At the r²SCAN+rVV10 level, the etch step *PtCl + *Cl → PtCl2(g) (the Pt is an adatom, and takes Cl from the terrace) on Pt(111) with its terrace covered by 5.6 Cl per nm² (1.07 nm² cell) (remark: its electronic state is in doubt; the saddle may be that of another motion) shows a Pt-Cl separation at the saddle point (bond formed in the reaction) of 3.44 Å, a r‡(Pt-Cl), shorter of two cleaved bonds of 2.31 Å, a r‡(Pt-Cl), longer of two cleaved bonds of 2.84 Å and a lower bound for the TS imaginary mode (magnitude) of 68 1/cm.